According to r2SCAN, Co3Fe2 (R-3m) has a net magnetic moment μ of 2.27 μB/atom.
According to r2SCAN+U, In2Ni2O5 (P-3m1) has a volume of 11.8 Å³/atom.
At the r2SCAN level, Ba5C2CuO2 (P2/m) shows a ρ_calc of 5.23 g/cm^3, a signed distance to the hull of all other phases (positive above) of 446 meV/atom, a cohesive energy of the solid of 4.21 eV atom⁻¹ and a total density of states (TDOS) at E_F of 0.07 per eV per atom.
At the r2SCAN level, N2SSr2 (I4_1/amd) shows a K_0 of 59 GPa.
At the r2SCAN+rVV10 level, Bi2Pd2Sn (P2_1/m) shows a ρ_calc of 10.95 g/cm^3, a signed distance to the hull of all other phases (positive above) of 26 meV/atom, a cohesive energy of the solid of 3.81 eV atom⁻¹ and a total density of states (TDOS) at E_F of 0.42 per eV per atom.
According to optB86b-vdW, Co2Zn3 (I4/mmm) has a formation enthalpy of 0.01 eV atom⁻¹.
Experimentally, Bi2O3 (P21/c) has a density of 9.37 g/cm³ (bismite) and a cohesive energy of 3.573 eV per atom (monoclinic, 0 K). According to r2SCAN, bismuth oxide (Bi2O3) (P2_1/c) has a ρ_calc of 8.34 g/cm^3, a signed distance to the hull of all other phases (positive above) of 29 meV/atom and a cohesive energy of the solid of 3.84 eV atom⁻¹.
At the r2SCAN+rVV10 level, Cr2Re4O16(O2)·12H2O (P-1) shows a net magnetic moment μ of 0.00 μB/atom.
According to r2SCAN, TiBN2 (Pmc21) has a net magnetic moment μ of 0.00 μB/atom.
At the HSEsol level, Li4SnTe4 (Aea2) shows a net magnetic moment μ of 0.00 μB/atom.
At the HSE06 level, Zn4Te3Se (I-42m) shows a calculated electronic band gap of 2.16 eV.
At the r2SCAN+rVV10 level, Al3CO2 (P3) shows a net magnetic moment μ of 0.02 μB/atom.
At the r2SCAN level, CEuNi3Sm4 (Pmmn) shows a volume of 23.7 Å³/atom.
According to r2SCAN with spin-orbit coupling, self-consistent, BFe24P11 (P-62m) has a MAE per unit volume K in r2SCAN with self-consistent spin-orbit coupling of 1.04 MJ/m³ and a MAE per magnetic atom (r2SCAN, self-consistent) of 0.106 meV.
According to r2SCAN+rVV10, MoTe (P6_3/m) has a net magnetic moment μ of 0.00 μB/atom.
According to r2SCAN+rVV10, AgAs2P (I-42d) has a volume of 22.3 Å³/atom.
According to r2SCAN, AlGe12 (P-43m) (spin-restricted) has a volume of 22.7 Å³/atom.
At the r2SCAN level, Au3Mn2Si (Cmcm) shows a maximum on-site magnetic moment of 4.25 Bohr magnetons, a saturation magnetization of 0.00 T, an absolute value of the spin polarization at E_F of 0.00 % and a lowest energy among non-FM spin configurations, referenced to FM of -92 meV per magnetic atom.
According to r2SCAN, cadmium cyanamide (CdCN2) (R-3m) has a calculated electronic band gap of 2.78 eV.
At the revTPSS level, CoFe3Hf2 (P6_3/mmc) shows a maximum on-site magnetic moment of 1.85 Bohr magnetons, a saturation magnetization of 0.82 T, an absolute value of the spin polarization at E_F of 28 % and a lowest energy among non-FM spin configurations, referenced to FM of 7 meV per magnetic atom.
At the vdW-DF-cx level, S7Sb4TeTl4 (R3m) shows a formation enthalpy of -0.33 eV atom⁻¹.
According to r2SCAN+rVV10, C2In (P-3) has a calculated electronic band gap of 0.00 eV.
At the r2SCAN level, As4CrV3Zr4 (Pm) shows a signed distance to the hull of all other phases (positive above) of 36 meV/atom and a total density of states (TDOS) at E_F of 0.25 per eV per atom.
According to HSE06, Be26P16Si3 (C222) has a calculated minimum vertical gap between the valence and conduction bands of 0.82 eV.